DFT results

At the PBEsol level, ScInN$_{2}$ (Pmma, no. 51) shows a bulk modulus B of 194 GPa.

According to rev-vdW-DF2, Hf3NbN4 (R-3m) (remark: doubtful) has an electronic DOS in a window of about ±0.4 eV centered on the Fermi energy of 0.334 states/eV per atom.

At the r2SCAN level, the Zr$_{Nb}$ defect in TiNbCo$_{4}$Al$_{2}$ (P$\bar{4}$m2, no. 115) (sublattice concentration 1/4) shows a ΔE$_{sub}$ of -0.30 eV.

According to HSE06, a neutral Si vacancy in K3SiTe3 (C2/m) (28-atom cell) has a mean outward relaxation of the nearest neighbours around the defect of 0.231 Å and a max. displacement of host atoms of 1.110 Å.

At the vdW-DF-C09 level, the neutral V$_{Nb}$ defect in niobium oxytribromide (P$\bar{4}$2$_{1}$m, no. 113) (40-atom supercell, elemental reference states) (remark: doubtful: it includes the strain energy of another functional's geometry) shows a formation energy of 8.80 eV.

At the PBEsol+D3(BJ) level, the neutral V$_{Al}$ defect (site 2 of 4) in Ga$_{4}$Al$_{4}$N$_{7}$P (Cm, no. 8) (32 atoms per supercell) (remark: doubtful: a label or description may not fit the structure that was computed) shows a total spin moment per cell of 0.372 Bohr magnetons and a maximum spin magnetic moment on a single atom of 0.174 Bohr magnetons.

According to mTASK, the (110) surface of Mg2Nb2O7 (C2/m) (10.4 Å film) has an ionisation energy of 7.28 eV.

At the HSE06 level, the (100) surface of ZrCoBC (P4/nmm) (10.1 Å film) shows an electronic DOS in a window of about ±0.2 eV centered on the Fermi energy of 0.256 states/eV per atom.

At the HSE06 level, the neutral Y$_{i}$ defect in Y$_{8}$SiSe$_{3}$S$_{4}$ (R$\bar{3}$m, no. 166) (32 atoms per supercell) shows an electronic DOS in a window of about ±0.4 eV centered on the Fermi energy of 0.362 states/eV per atom.

According to HSE06, LiBa$_{3}$SrB$_{3}$N$_{6}$ (R$\bar{3}$m, no. 166) has an electron effective mass m* of 0.38 m0.

At the r2SCAN level, Sn substituting for Ga in ZrGaAl2 (I4/mmm) (1 in 9) shows a ΔE$_{sub}$ of 0.53 eV.

At the PBEsol level, the (001) Nb$_{4}$Au surface (C2/m, no. 12) (5.4 Å thick) shows a calculated E$_{g}$ of 0.00 eV.

At the GW (G₀W₀@r2SCAN) level, the (001) KLiCu$_{2}$Br$_{4}$ surface (I222, no. 23) (4.2 Å thick) shows a calculated lowest direct band-gap energy E$_{dir}$ of 5.911 eV.

At the HSE06 level, the (100) Mg$_{3}$IrCu surface (Cmcm, no. 63) (6.7 Å thick) shows a calculated E$_{g}$ of 0.00 eV.

At the r2SCAN level, the (11$\bar{2}$0) Ca$_{4}$MgTe$_{5}$ surface (R$\bar{3}$m, no. 166) (8.8 Å thick) shows an ionisation energy of 4.69 eV.

At the PBEsol level, the (001) surface of RhAsTe (P213) (15.4 Å film) shows an average nearest-neighbor distance of 2.488 Å, a distance between the top and bottom atomic planes of the slab of 13.87 Å and a minimum distance between any two atoms of 2.379 Å.

At the PET-OMat-S (machine-learned potential) level, SrPdAgSi2 (I-4m2) shows a wavenumber of the lowest-lying optical phonon at the Brillouin zone centre (negative if imaginary) of 88.58 cm^-1.

At the EV93 level, the (010) SbAlTe$_{3}$ surface (P2$_{1}$/m, no. 11) (4.0 Å thick) shows an electron affinity of 3.29 eV.

According to mBEEF, Co$_{3}$RuCu$_{2}$Al$_{6}$ (I4mm, no. 107) (remark: doubtful: the average over energy may be far from the value at the Fermi level itself, and can even change the other way) has an electronic DOS in a window of about ±0.4 eV centered on the Fermi energy of 0.332 states/eV per atom.

At the mBEEF level, tin telluride (Fmmm, no. 69) shows an electronic DOS in a window of about ±0.4 eV centered on the Fermi energy of 0.257 states/eV per atom.

At the r2SCAN level, Cd substituting for In in SrHg2In2 (I4/mmm) (1 in 10) shows an electronic DOS in a window of about ±0.4 eV centered on the Fermi energy of 0.378 states/eV per atom.

At the HSE06 level, the (101) surface of Ti3WCo2 (P4/mmm) (11.5 Å film) shows an electronic DOS in a window of about ±0.2 eV centered on the Fermi energy of 0.542 states/eV per atom.

At the rVV10 level, CaZnAsCl (R$\bar{3}$m, no. 166) shows an electron effective mass m* of 0.12 m0.

At the r2SCAN level, the F$_{S}$ defect (site 1 of 3) in TaMoS$_{3}$Se (Cm, no. 8) (sublattice concentration 1/18) shows an electronic DOS in a window of about ±0.4 eV centered on the Fermi energy of 0.429 states/eV per atom.

At the HSE06 level, the neutral V$_{Co}$ defect in HfCoNi$_{4}$ (F$\bar{4}$3m, no. 216) (24-atom supercell, elemental reference states) (remark: doubtful: it includes the strain energy of another functional's geometry) shows a formation energy of 1.96 eV.

At the HSEsol level, the neutral Ag$_{Cu}$ defect (site 2 of 2) in AgCu$_{2}$BiF$_{8}$ (I$\bar{4}$, no. 82) (24 atoms per supercell) (remark: doubtful) shows a calculated largest energy gap near the Fermi level of 2.025 eV.

At the PBEsol level, the (010) CaLaAgTe$_{3}$ surface (P2$_{1}$/m, no. 11) (4.3 Å thick) shows an ionisation energy of 5.49 eV.

At the r2SCAN level, the (001) Sc$_{2}$MoO$_{6}$ surface (P4$_{2}$/mnm, no. 136) (18.5 Å thick) shows an E$_{surf}$ of 1.45 J m⁻².

According to LDA, the (10-10) surface of NiGe (P6/mmm) (14.3 Å film) has an electronic DOS in a window of about ±0.2 eV centered on the Fermi energy of 0.647 states/eV per atom.

According to r2SCAN, the Hf$_{Ti}$ defect (site 1 of 2) in TaTi$_{3}$C$_{4}$ (Cmmm, no. 65) (sublattice concentration 1/12) has a ΔE$_{sub}$ of 0.15 eV.

According to r2SCAN, Hg substituting for In in chalcopyrite AgInS2 (I-42d) (1 in 10) has a ΔE$_{sub}$ of 2.24 eV.

At the r2SCAN+rVV10 level, a sheet of ReOF2 (C2/m) (2 layers) shows a cleavage energy of 0.30 J m⁻².